First-principles data

a-InGaZnO<sub>4</sub> (cooling rate 3 K/ps), Zn atom (bonded to 5 O at 1.99 to 2.20 Å), melt-quench model no. 1, without defects by DFT-r2SCAN (remark: such values missed their lab check; a learned potential made the glass) => quadrupole coupling C_Q of ⁶⁷Zn -12.2 MHz, field-gradient asymmetry η 0.45